{"compound": "BAs", "space_group": "P63/mmc", "system": "+1.5% biaxial strain in the (0001) plane", "method": "LDA", "lowest optical phonon at the zone centre (negative if imaginary) [cm⁻¹]": 23.85}
{"compound": "HfSiO4", "space_group": "F-43m", "system": "+1% biaxial strain in the (001) plane", "method": "PBE", "lowest optical phonon at the zone centre (negative if imaginary) [cm⁻¹]": 65.13, "mean electronic relative permittivity": 2.235, "experiment": "unstrained HfSiO4 (phase not stated): electronic permittivity 3.8"}
{"compound": "AlN", "space_group": "F-43m", "system": "+2% biaxial strain in the (111) plane", "method": "PBE", "lowest optical phonon at the zone centre (negative if imaginary) [cm⁻¹]": 597.2, "mean electronic relative permittivity": 4.713, "long-wavelength refractive index (mean over directions)": 2.171, "birefringence (extraordinary less ordinary index)": -0.022, "experiment": "unstrained AlN (P63mc): refractive index 2.2; unstrained AlN (zinc blende, F-43m): electronic permittivity 4.2"}
{"compound": "CsKSn2Br6", "space_group": "P4/mmm, tetragonal", "method": "SevenNet-l3i5 (machine-learned potential)", "lowest optical phonon at the zone centre (negative if imaginary) [cm⁻¹]": -36.54}
{"compound": "Mo4S4Se3Te", "space_group": "P3m1", "method": "PET-OMAD-S+D3(BJ) (machine-learned potential)", "lowest optical phonon at the zone centre (negative if imaginary) [cm⁻¹]": 23.07}
{"compound": "LiGaIr4O8", "space_group": "F-43m, cubic", "method": "MACE-MPA-0 (machine-learned potential)", "lowest optical phonon at the zone centre (negative if imaginary) [cm⁻¹]": 83.99}
{"compound": "WMoS2Te2", "space_group": "P3m1, trigonal", "system": "(0001) in-plane biaxial strain of +1.5%", "method": "PET-OMat-S+D3(BJ) (machine-learned potential)", "lowest optical phonon at the zone centre (negative if imaginary) [cm⁻¹]": 29.85}
{"compound": "InAlN2", "space_group": "R-3m, rhombohedral", "method": "PBE", "lowest optical phonon at the zone centre (negative if imaginary) [cm⁻¹]": 176.5}
{"compound": "Pt2GeSi", "space_group": "P21/m", "method": "PBE", "lowest optical phonon at the zone centre (negative if imaginary) [cm⁻¹]": 29.25}
{"compound": "B2 RuAl", "space_group": "Pm-3m, cubic", "system": "+2% biaxial (001) strain at constant perpendicular cell length", "method": "PBEsol", "lowest optical phonon at the zone centre (negative if imaginary) [cm⁻¹]": 295.4}
{"compound": "K2CuBiCl6", "space_group": "Fm-3m, cubic", "method": "SevenNet-l3i5 (machine-learned potential)", "lowest optical phonon at the zone centre (negative if imaginary) [cm⁻¹]": -56.32}
{"compound": "LuTaO4", "space_group": "P-4m2, tetragonal", "method": "MACE-MPA-0+D3(BJ) (machine-learned potential)", "lowest optical phonon at the zone centre (negative if imaginary) [cm⁻¹]": -91.99}